Computed values

1. TiNbO4 (I-4m2, #119): DFT (PBEsol) a-axis length 3.904 Å, unit-cell parameter c 9.552 Å, density 4.672 g/cm3, nearest-neighbor distance averaged over all atoms 1.988 Å, shortest nearest-neighbor distance 1.988 Å
2. cesium hexafluorogermanate (110) (Fm-3m, #225), 13.0 Å film: PET-MAD-S 1.6 (machine-learned potential) surface energy σ 0.19 J/m2
3. Sr3Nb2TiO9 (P-3m1, #164), neutral Nb on the Sr site (site 1 of 2), 30-atom cell: DFT (PBE) electronic density of states near the Fermi level (within about 0.4 eV) 0.308 states/eV per atom
4. ScInO3 (R-3, #148), Ti-for-Sc substitution, 12.5% Ti: DFT (PBE) a-axis length 5.467 Å, unit-cell parameter c 14.60 Å, ⟨d⟩ from the doped site to its 6 NNs 2.037 Å, per-atom volume change ΔV/V0 -0.088 %
5. Al2AsSb (P3m1, #156), Ge-for-Sb substitution, 1 in 9: DFT (PBE) a-axis length 4.186 Å, unit-cell parameter c 6.962 Å, ⟨d⟩ from the doped site to its 4 NNs 2.471 Å, per-atom volume change ΔV/V0 -1.460 %
6. RhCo3 (P-6m2, #187): DFT (PBE) net spin moment 1.44 μB per atom
7. SnSSe (C2/m), sheet, 2 layers: PBE+D3(BJ) cleaving energy 0.34 J/m2
8. ZrTaC2 (P4/mmm, #123): DFT (PBEsol) a-axis length 3.218 Å, unit-cell parameter c 4.538 Å, density 10.47 g/cm3, nearest-neighbor distance averaged over all atoms 2.269 Å, shortest nearest-neighbor distance 2.269 Å
9. niobium phosphide (110) (I41md, #109), 4.7 Å film: DFT (r2SCAN) surface energy σ 2.08 J/m2
10. Ti3AlN4 (11-20) (P3m1, #156), 6.4 Å film: DFT (PBEsol) nearest-neighbor distance averaged over all atoms 1.876 Å, vertical distance between the film's topmost and bottommost nuclei 4.960 Å, shortest nearest-neighbor distance 1.806 Å
11. VPd3Ni2Si2Ge (Pm, #6): SevenNet-l3i5 (machine-learned potential) GH 43.47 GPa, modulus of elasticity (Hill average) 120.7 GPa, largest normal-mode wavenumber at the simulation cell's Brillouin-zone center 381.6 cm-1, Poisson's ratio (Voigt–Reuss–Hill average) 0.388, longitudinal wave speed cL in a polycrystal 5.330 km s⁻¹, polycrystalline transverse sound velocity 2.281 km s⁻¹
12. Mo3Al (Immm), (010) surface, 8.8 Å film: DFT (PBEsol) workfunction 4.83 eV
13. cesium calcium chloride (Cmmm, #65), Y-for-Ca substitution, under -1.5% of biaxial strain in the (110) plane (on the ordered crystal's own axes), 25% Y: DFT (r2SCAN) net spin magnetization integrated over the cell 1 μ_B, largest local magnetic moment (spin contribution) 0.366 μ_B
14. orthorhombic TiNiSi (001), 7.0 Å film: DFT-LDA workfunction 4.05 eV
15. Sc4O3S3 (R32, #155): DFT (PBE) hole conductivity effective mass (directional harmonic mean) 0.661 m_e, GH 46.84 GPa, modulus of elasticity (Hill average) 123.7 GPa, c11 182.7 GPa, c12 100.4 GPa, c13 76.11 GPa
16. ScZrGa2Ge2 (Amm2, #38): DFT (r2SCAN) V/N 17.9 Å^3/atom